Computed values

Crystal & System & Method & Remark & Result \\
\hline
Si dangling bond with mixed Ge/O/Si backbonding near the interface of a HfO₂/SiO₂ stack on Si₀.₅Ge₀.₅(001) pseudomorphic to Si & 0.4 Å into the Si0.5Ge0.5 from interface 4, the lower (001) face of Si0.5Ge0.5 against SiO2, total charge +1, reaction: Si-H + H on an anion → bare Si + H2 & HISS & one path at one site in one model; the reactants have a lower arrangement; the same calculation in HSE06 missed its lab check & reactant-state energy relative to the separated neutral dangling bond, H₂ gas molecule and hole at the top of the Si₀.₅Ge₀.₅ valence band -0.36 eV \\
threefold-coordinated Si atom bonded to one Ge, one O and one Si near the interface of SiO₂ with Si₀.₅Ge₀.₅(001) pseudomorphically strained to Si & 0.7 Å into the Si0.5Ge0.5 from interface 2, total charge +1, reaction: among the atoms of Si-H + H on an anion, a step that breaks O-H and forms H-H & DFT-r2SCAN & one path at one site in one model; the same calculation in HSE06 missed its lab check & reactant-state energy relative to the separated neutral dangling bond, H₂ gas molecule and hole at the top of the Si₀.₅Ge₀.₅ valence band 0.58 eV; final-state energy relative to the isolated neutral dangling bond, gas-phase H₂ and a hole at the Si₀.₅Ge₀.₅ VBM 0.64 eV \\